First-principles data

polar orthorhombic (Pca21) ZrO2 with Al on 3.12% of the cation sites and Ta on 3.12% of the cation sites, stress-free, one quasi-random Zr30AlTaO64 cell, uniform polarization reversal with the polar and spacer layers swapping roles by r²SCAN (remark: not checked against measurements; another path to the same state is lower) → switching barrier 52.5 meV per formula unit
reaction iPr-dad* → 2 CH3CH(CH3)NCH* on Si-terminated CoSi2(111), iPr-dad: 1,4-diisopropyl-1,4-diazabutadiene by harmonic transition-state theory on r2SCAN+rVV10//rev-vdW-DF2 (remark: the same calculation in rev-vdW-DF2 missed its lab check on barriers) → log10 of the forward rate constant in s⁻¹ (200 °C) 4.3, log10 of the forward rate constant in s⁻¹ (300 °C) 5.9, log10 of the forward rate constant in s⁻¹ (400 °C) 7.1, log10 of the backward rate constant in s⁻¹ (300 °C, per site at unit coverages) 3.0, log10 of the reaction probability per collision from the gas (300 °C) 0.0